Task: estimate the r2SCAN+U+rVV10 shifted to the HSE06 gap result for CsRbMnBr4 (space group No. 11).
Answer: threshold energy for direct absorption of 1 per micrometer 4.92 eV, calculated optical absorption onset relative to Eg 0.23 eV, threshold energy for direct absorption of 10 per micrometer 5.69 eV, optical absorption coefficient for vertical transitions at a wavelength of 589 nm 0.00 per μm and ideal solar conversion efficiency of a 0.5 micron thick PV cell without phonon-assisted absorption 0.0 %

Task: estimate the r2SCAN shifted to the HSE06 gap result for K3ZnB5O10 (space group P21/c).
Answer: threshold energy for direct absorption of 1 per micrometer 6.33 eV, calculated optical absorption onset relative to Eg 0.23 eV, threshold energy for direct absorption of 10 per micrometer 8.21 eV, optical absorption coefficient for vertical transitions at a wavelength of 589 nm 0.00 per μm and ideal solar conversion efficiency of a 0.5 micron thick PV cell without phonon-assisted absorption 0.0 %

Task: estimate the r2SCAN shifted to the HSE06 gap result for K2BO2(OH) (space group Pnma).
Answer: threshold energy for direct absorption of 1 per micrometer 6.08 eV, calculated optical absorption onset relative to Eg 0.78 eV, threshold energy for direct absorption of 10 per micrometer 8.22 eV, optical absorption coefficient for vertical transitions at a wavelength of 589 nm 0.00 per μm and ideal solar conversion efficiency of a 0.5 micron thick PV cell without phonon-assisted absorption 0.0 %

Q: What does r2SCAN shifted to the HSE06 gap give for RbGe3TaO9 (space group No. 188)?
A: The threshold energy for direct absorption of 1 per micrometer is 5.84 eV, the calculated optical absorption onset relative to Eg is 0.32 eV, the threshold energy for direct absorption of 10 per micrometer is 6.39 eV, the optical absorption coefficient for vertical transitions at a wavelength of 589 nm is 0.00 per μm and the ideal solar conversion efficiency of a 0.5 micron thick PV cell without phonon-assisted absorption is 0.0 %.

Task: estimate the r2SCAN+U shifted to the HSE06 gap result for Rb2MnF5 (space group No. 123).
Answer: threshold energy for direct absorption of 1 per micrometer 6.53 eV, calculated optical absorption onset relative to Eg 2.44 eV, threshold energy for direct absorption of 10 per micrometer 6.85 eV, optical absorption coefficient for vertical transitions at a wavelength of 589 nm 0.00 per μm and ideal solar conversion efficiency of a 0.5 micron thick PV cell without phonon-assisted absorption 0.0 %

Q: What does r2SCAN+rVV10 shifted to the HSE06 gap give for C12H16CoN2O8 (space group No. 44)?
A: The threshold energy for direct absorption of 1 per micrometer is 3.51 eV, the calculated optical absorption onset relative to Eg is 0.02 eV, the threshold energy for direct absorption of 10 per micrometer is 3.52 eV, the optical absorption coefficient for vertical transitions at a wavelength of 589 nm is 0.00 per μm and the ideal solar conversion efficiency of a 0.5 micron thick PV cell without phonon-assisted absorption is 0.8 %.

Task: estimate the r2SCAN shifted to the HSE06 gap + spin-orbit coupling result for Rb3TlI4 (space group No. 139).
Answer: threshold energy for direct absorption of 1 per micrometer 3.19 eV, calculated optical absorption onset relative to Eg 0.00 eV, threshold energy for direct absorption of 10 per micrometer 3.77 eV, optical absorption coefficient for vertical transitions at a wavelength of 589 nm 0.00 per μm and ideal solar conversion efficiency of a 0.5 micron thick PV cell without phonon-assisted absorption 2.9 %

Q: What does r2SCAN+rVV10 shifted to the HSE06 gap give for Rb3Ce2AcS6 (space group No. 12)?
A: The threshold energy for direct absorption of 1 per micrometer is 3.21 eV, the calculated optical absorption onset relative to Eg is 0.04 eV, the threshold energy for direct absorption of 10 per micrometer is 5.41 eV, the optical absorption coefficient for vertical transitions at a wavelength of 589 nm is 0.00 per μm and the ideal solar conversion efficiency of a 0.5 micron thick PV cell without phonon-assisted absorption is 2.0 %.

Q: What does r2SCAN+rVV10 shifted to the HSE06 gap give for CsNaThBr6 (space group No. 163)?
A: The threshold energy for direct absorption of 1 per micrometer is 5.83 eV, the calculated optical absorption onset relative to Eg is 0.11 eV, the threshold energy for direct absorption of 10 per micrometer is 5.91 eV, the optical absorption coefficient for vertical transitions at a wavelength of 589 nm is 0.00 per μm and the ideal solar conversion efficiency of a 0.5 micron thick PV cell without phonon-assisted absorption is 0.0 %.

Q: What does r2SCAN+rVV10 shifted to the HSE06 gap give for Na4LiBr5 (space group C2/m)?
A: The threshold energy for direct absorption of 1 per micrometer is 5.59 eV, the calculated optical absorption onset relative to Eg is 0.01 eV, the threshold energy for direct absorption of 10 per micrometer is 6.32 eV, the optical absorption coefficient for vertical transitions at a wavelength of 589 nm is 0.00 per μm and the ideal solar conversion efficiency of a 0.5 micron thick PV cell without phonon-assisted absorption is 0.0 %.

Q: What does r2SCAN+U+rVV10 shifted to the HSE06 gap give for RbTiSnCl6 (space group No. 5)?
A: The threshold energy for direct absorption of 1 per micrometer is 2.77 eV, the calculated optical absorption onset relative to Eg is 0.05 eV, the threshold energy for direct absorption of 10 per micrometer is 3.48 eV, the optical absorption coefficient for vertical transitions at a wavelength of 589 nm is 0.00 per μm and the ideal solar conversion efficiency of a 0.5 micron thick PV cell without phonon-assisted absorption is 4.7 %.

Task: estimate the r2SCAN shifted to the HSE06 gap result for GaZrSbO6 (space group P42nm).
Answer: threshold energy for direct absorption of 1 per micrometer 5.11 eV, calculated optical absorption onset relative to Eg 0.69 eV, threshold energy for direct absorption of 10 per micrometer 5.70 eV, optical absorption coefficient for vertical transitions at a wavelength of 589 nm 0.00 per μm and ideal solar conversion efficiency of a 0.5 micron thick PV cell without phonon-assisted absorption 0.0 %